Simulation summary

amorphous Ge9As5Sb5Se81 by r2SCAN with HSE06's shift (remark: a learned potential made the glass) → n at 1550 nm 2.669
amorphous Hf50Si29La21 oxide by r2SCAN (remark: a learned potential made the glass) → ε<sub>s</sub> 15.4
As<sub>23</sub>Ge<sub>14</sub>S<sub>40</sub>Se<sub>23</sub> glass by r2SCAN with HSE06's shift (remark: a learned potential made the glass; this method failed a lab check: Tauc gap, between like materials) → calculated Tauc optical gap 2.22 eV
B<sub>0.64</sub>Si<sub>0.36</sub>O<sub>1.68</sub> glass by r2SCAN with HSE06's shift (remark: a learned potential made the glass) → calculated Tauc optical gap 8.09 eV, n at 633 nm 1.471
amorphous Sc40Al34Hf26 oxide by r2SCAN+rVV10 (remark: a learned potential made the glass) → mass density 5.330 g/cm3, tensile modulus 136 GPa, mean cationic coordination number ⟨CN⟩ 5.50, average bond distance 2.018 Å, per-atom formation energy -3.59 eV atom⁻¹
La<sub>0.62</sub>Hf<sub>0.19</sub>Mg<sub>0.13</sub>Al<sub>0.06</sub>O<sub>1.53</sub> glass by r2SCAN+rVV10 (remark: a learned potential made the glass) → mass density 6.439 g/cm3, tensile modulus 89.4 GPa, mean cationic coordination number ⟨CN⟩ 6.11, average bond distance 2.329 Å, per-atom formation energy -3.60 eV atom⁻¹
amorphous Ga17Se59Te24 by r2SCAN (remark: a learned potential made the glass) → ε<sub>s</sub> 19.4
Al<sub>0.82</sub>La<sub>0.13</sub>Hf<sub>0.05</sub>O<sub>1.525</sub> glass by r2SCAN+rVV10 (remark: a learned potential made the glass) → mass density 4.090 g/cm3, tensile modulus 137 GPa, mean cationic coordination number ⟨CN⟩ 4.95, average bond distance 1.959 Å, per-atom formation energy -3.34 eV atom⁻¹